InSiTe₃, atomically thin sheet, -1.5% biaxial strain in its plane by DFT (LDA) -> electron effective mass 0.29 m_e
SrAg₂Te₂ (space group P3̄m1) by DFT (LDA) -> electron effective mass 0.08 m_e
HgZn3S4 (space group P3m1) by GLLB-SC -> electron effective mass 0.17 m_e
LaKSeTe (space group R3m) by BLYP -> electron effective mass 0.87 m_e